DFT results

Ga4CuPdY2 (space group Amm2, orthorhombic) by r²SCAN → unscreened plasma frequency 3.32 eV, RMS Fermi velocity 5.28 ×10⁵ m/s, ρλ 26.1 ×10⁻¹⁶ Ω m², ħω_p,min 2.72 eV, Drude plasma energy (maximum over directions) 3.64 eV, electrical resistivity times electron mean free path (ρ·λ) for transport along the best axis 21.8 ×10⁻¹⁶ Ω m²